First-principles data

At the GGA-PBE level, PZT 50/50 (Fm-3m, cubic) shows a heat of formation of -2.36 eV per atom.